DFT results

LuSi–GaN(000-1) interface | r2SCAN with HSE06 band edges (remark: this method failed its lab check) | n-type Schottky barrier: 0.66 eV | p-type Schottky barrier: 2.49 eV
F-43m BeTe(100) on F-43m GaAs(100), fit 2 | r2SCAN+rVV10 | VBO (BeTe − GaAs): 0.12 eV